Simulation summary

HISS predicts that a Si dangling bond (backed by two Ge and one O) with added S near the interface of HfO2/SiO2 on Si0.75Ge0.25(001) strained to Si (0.4 Å into the Si0.75Ge0.25 from interface 4, the lower (001) face of Si0.75Ge0.25 against SiO2) (remark: one site in one model; shallow levels aren't counted; a lower structure may be missing) has a charge state with minimum formation energy at the Si$_{0.75}$Ge$_{0.25}$ VBM of 0.00 e and a stable charge state at the CBM of Si$_{0.75}$Ge$_{0.25}$ of -1 e.
TASK predicts that a vacant Ge site near the interface between a SiO$_2$ layer and the underlying Si$_{0.75}$Ge$_{0.25}$(001) held at the in-plane lattice constant of Si (7.7 Å into the Si0.75Ge0.25 from interface 1, at a site bonded to 1 Ge + 3 Si) (remark: one site in one model; shallow levels aren't counted) has a charge state with minimum formation energy at the Si$_{0.75}$Ge$_{0.25}$ VBM of 0.00 e and a stable charge state at the CBM of Si$_{0.75}$Ge$_{0.25}$ of -2 e.
HISS predicts that interstitial H near the interface of pseudomorphic Si on Si0.75Ge0.25(001) (1.3 Å into the Si from interface 1, bonded to 2 Si at charge +1, bonded to 1 Si at charge -1) (remark: one site in one model; shallow levels aren't counted) has a charge state with minimum formation energy at the Si$_{0.75}$Ge$_{0.25}$ VBM of 1 e and a stable charge state at the CBM of Si$_{0.75}$Ge$_{0.25}$ of -1 e.